Crystal & Space group & Functional & Electronic density of states N(E$_{F}$) with SO coupling [per eV per atom] \\
\hline
PtBi$_{4}$ & I4$_{1}$/a, tetragonal & r2SCAN+rVV10 & 0.32 \\
LiBa$_{2}$OsN$_{4}$ & P2$_{1}$/m, monoclinic & r2SCAN & 0.29 \\